Simulation summary

Formula & Symmetry & Method & Thermal pressure coefficient along the a axis at 300 K [MPa/K] & Compressive thermal stress along b per unit temperature rise in a fixed cell at 300 K [MPa/K] & c-axis thermal pressure coefficient at 300 K [MPa/K] \\
\hline
ilmenite-type MnNiO₃ & - & r2SCAN+U & 4.1 & 4.1 & 4.2 \\
PtMn₃ & P-4m2 & r²SCAN & 4.5 & 4.5 & 4.9 \\
NbTa₃Li₄O₁₂ & R3 & r²SCAN & 4.6 & 4.6 & 3.2 \\
scandium monogermanide (ScGe) & Cmcm & r²SCAN & 2.9 & 3.3 & 3.6 \\
layered lithium niobite & - & r²SCAN & 5.2 & 5.2 & 5.2 \\
Pd₉Mn₇ & I4/mmm & r²SCAN & 5.5 & 5.5 & 5.2 \\
η-Mn3N2 & I4/mmm & r²SCAN & 4.5 & 4.5 & 2.5 \\
Ga₂Mo₂C & P6₃/mmc & r²SCAN & 3.5 & 3.5 & 4.2 \\
Sr3Al2N4 & Pnna & r²SCAN & 2.5 & 2.0 & 2.8 \\
CrB-type calcium monosilicide & - & r²SCAN & 2.2 & 2.2 & 2.0 \\
orthorhombic chromium vanadate & - & r2SCAN+U & 1.7 & 1.2 & 1.5 \\
Cd2ZnSe3 & Imm2 & r2SCAN+rVV10 & 0.85 & 0.82 & 0.86 \\
jimboite (manganese orthoborate) & - & r2SCAN+U & 3.8 & 3.7 & 2.8 \\
hexagonal zirconium monoxide & P-62m & r²SCAN & 3.7 & 3.7 & 4.6 \\
Cr2AlC & R3m & r²SCAN & 4.4 & 4.4 & 4.5 \\
CdI2-type hafnium disulfide & - & r2SCAN+rVV10 & 1.7 & 1.7 & 0.80 \\
rutile SnO2 & P42/mnm & r²SCAN & 1.9 & 1.9 & 2.6 \\
stannite Cu2CdSnSe4 & I-42m & r²SCAN & 1.7 & 1.7 & 1.6 \\
scandium(III) selenide (Sc₂Se₃) & Fddd & r²SCAN & 1.7 & 1.9 & 1.9 \\
Sc₄Ge₂O & I4/mmm & r²SCAN & 2.4 & 2.4 & 6.4 \\
alpha-SnO & P4/nmm & r2SCAN+rVV10 & 2.5 & 2.5 & 1.4 \\
3R graphite (carbon) & - & r2SCAN+rVV10 & -1.7 & -1.7 & 0.98 \\
delafossite RhAgO₂ & - & r²SCAN & 2.8 & 2.8 & 3.4 \\
Ti₃O & P-31c & r²SCAN & 3.3 & 3.3 & 4.1 \\
Ru₇W & P-6m2 & r²SCAN & 5.4 & 5.4 & 7.4 \\
CaCo2Si2 & I4/mmm & r²SCAN & 3.5 & 3.5 & 3.2 \\
Ga₃Ca₅ & I4/mcm & r²SCAN & 1.7 & 1.7 & 1.8 \\
CdInPS & R3m & r2SCAN+rVV10 & 0.87 & 0.87 & 0.85 \\
delta-Al₃Ni₂ & - & r²SCAN & 4.2 & 4.2 & 3.9 \\
rhombohedral bismuth ferrite & R3c & r2SCAN+U & 3.0 & 3.0 & 2.6 \\
YNi4As2 & P42/mnm & r²SCAN & 5.7 & 5.7 & 6.4 \\
Ni₅Y & P6/mmm & r²SCAN & 5.2 & 5.2 & 4.8 \\